First-principles data

| formula | system | theory | combined contribution of all aluminum atoms to the net spin magnetisation [electrons] | combined contribution of all copper atoms to the net spin magnetisation [electrons] | combined contribution of all lanthanum atoms to the net spin magnetisation [electrons] | combined contribution of all oxygen atoms to the net spin magnetisation [electrons] |
|---|---|---|---|---|---|---|
| corundum (Al2O3) | interstitial Cu paired with La at the Al position, net charge +3, spin quantum number 1, approx. C1 local symmetry | DD-PBE0 on HSE06 geometries | -0.01 | 1.04 | 0.00 | 0.97 |